Computed values

Crystal & Case & Functional & I–Si internuclear separation for the bond holding it to the surface before the recoil is applied [Å] & net Bader charge of the kicked iodine atom prior to recoil [e] \\
\hline
I-modified H-Si(111) (originally one H on each top Si, 7.8 I/nm² in place of H) & recoil ejection of I from the surface, outermost I coordinated to 1 Si of the surface, kicked straight out along the normal, lateral cell area 1.15 nm², 0 K & r²SCAN & 2.45 & -0.49 \\